Computed values

crystal	system	theory	nearest-neighbour K–O distance, charge state 0 [Å]	K off-site displacement, q = 0 [Å]	nearest-neighbour K–O distance, charge state -1 [Å]	K off-site displacement, q = -1 [Å]
MgAl$_2$O$_4$ spinel	potassium atom occupying a magnesium lattice site	HSE06	2.13	0.16	2.19	0.02